Computed values

r2SCAN predicts that CrNi2Si2V (P21/m) has an average volume per atom of 12.2 Å³/atom.

r2SCAN gives Cs2Hg3Sn2 (I213) a ΔHf of -0.24 eV/atom.

r²SCAN+U gives Cs2FeF7 (I4/mmm) a density of 4.19 g cm⁻³ and a formation energy with respect to competing phases of 51 meV per atom.

evGW0 predicts that Ba2Nb3O10Rb (Cmcm) has a calculated Eg of 3.33 eV.

r²SCAN+rVV10 gives AsCoP2 (Imm2) a total magnetic moment per atom of 0.00 μB per atom.

r2SCAN predicts that Hf2HgO6Sr (R32) has an average volume per atom of 13.4 Å³/atom.

As measured, ThOBr2 (phase not stated) has a formation enthalpy of -1130 kJ/mol, or -2.928 eV/atom (298 K). rev-vdW-DF2 predicts that ThOBr2 (P63/mmc) has a ΔHf of -2.66 eV/atom.

r²SCAN+rVV10 predicts that Cl5Cs2ORh (Cmcm) has a density of 3.80 g cm⁻³, a formation energy with respect to competing phases of 65 meV per atom and an E_coh per atom of 3.33 eV/atom.

PBE gives MnMoTiV (F-43m) an average volume per atom of 13.8 Å³/atom.

r²SCAN+U gives LiNi3O6 (R3) a total magnetic moment per atom of 0.30 μB per atom.

r²SCAN+rVV10 gives CoFeSi (P-3m1) a maximum local magnetic moment of 2.91 μ_B, a μ_0M_s of 1.10 T, an absolute DOS spin polarization at EF of 100 % and an energy of the lowest non-ferromagnetic order relative to the ferromagnetic state of 72 meV per magnetic atom.

r2SCAN gives GeLiPt (P4/nmm) a density of 8.73 g cm⁻³ and a DOS(EF) of 0.423 per eV per atom.

r2SCAN gives F4Re (Fdd2) a total magnetic moment per atom of 0.00 μB per atom.

r²SCAN+rVV10 predicts that CrLa2O6V (P21/c) has a maximum local magnetic moment of 2.28 μ_B, a μ_0M_s of 0.10 T and an energy of the lowest non-ferromagnetic order relative to the ferromagnetic state of -72 meV per magnetic atom.

PBE gives TiSnSb (Fddd) a total magnetic moment per atom of 0.00 μB per atom.

r2SCAN gives Ag3SCl (R3) an average volume per atom of 21.6 Å³/atom.

r²SCAN+U+rVV10 gives Cl9Fe2Rb3 (P63mc) a maximum local magnetic moment of 3.97 μ_B, a μ_0M_s of 0.00 T and an energy of the lowest non-ferromagnetic order relative to the ferromagnetic state of -74 meV per magnetic atom.

r2SCAN gives Ba3La2As4 (P63/mcm) a density of 5.39 g cm⁻³, a formation energy with respect to competing phases of 397 meV per atom, an E_coh per atom of 3.99 eV/atom and a DOS(EF) of 0.10 per eV per atom.

r2SCAN gives Mg3CdS4 (P-43m) an average volume per atom of 23.3 Å³/atom.

HSE06 gives Cd3O4Sr (Pm-3m) a total magnetic moment per atom of 0.00 μB per atom.

r²SCAN+rVV10 gives Cu2F6K (Ima2) a total magnetic moment per atom of 0.00 μB per atom.

PBEsol gives BeFe4V2Zn (R-3m) a ΔHf of -0.17 eV/atom.

r²SCAN+rVV10 predicts that PbRbS3Tl3 (P21/m) has a density of 6.83 g cm⁻³, a formation energy with respect to competing phases of 6 meV per atom and an E_coh per atom of 3.19 eV/atom.

r2SCAN predicts that HfPPd (Pnma) has an average volume per atom of 15.6 Å³/atom.

r2SCAN predicts that Re2BeSi3 (C222) has a total magnetic moment per atom of 0.00 μB per atom.

PET-MAD, harmonic (on a structure that the potential relaxed and DFT didn't) gives NaRe2O6 (P4/mmm) a MLIP-predicted lowest ω_opt(Γ) (< 0 if imaginary) of 82 cm^-1, a highest zone-centre mode wavenumber from an ML force field neglecting LO/TO splitting of 720 cm^-1, a MLIP-predicted frequency of the softest cell-doubling mode (negative for an unstable mode) of -67 cm^-1, a wavenumber of the largest imaginary mode from a machine-learned force field (written as negative, 0 if absent) of -67 cm^-1 and a phonon ω_max (MLIP) of 798 cm^-1.

r2SCAN gives Ba2HfTiO6 (Fm-3m) an average volume per atom of 13.6 Å³/atom.

PBE predicts that ClGdH2O2 (P21/m) has a density of 4.94 g cm⁻³ and an E_coh per atom of 4.72 eV/atom.

r2SCAN predicts that Co2LiSe2 (P4mm) has a ΔHf of -0.50 eV/atom.

r²SCAN+U predicts that ClCr2F5 (I41md) has a maximum altermagnetic splitting ΔE_max of 0.27 eV, an average AM spin splitting of 0.050 eV and an altermagnetic (AM) stabilisation energy ΔE = min(E_non-AM) − min(EAM) of 9.6 meV per magnetic atom.

r²SCAN+rVV10 predicts that Ag2BKS3 (P2/c) (gap: HSE06, wavelength: 589, thickness: 500) has a calculated Kane energy at the minimum direct band gap of 0.00 eV.

r2SCAN predicts that EuIn2 (P63/mmc) has a maximum local magnetic moment of 6.90 μ_B, a μ_0M_s of 0.97 T, an absolute DOS spin polarization at EF of 58 % and an energy of the lowest non-ferromagnetic order relative to the ferromagnetic state of 5 meV per magnetic atom.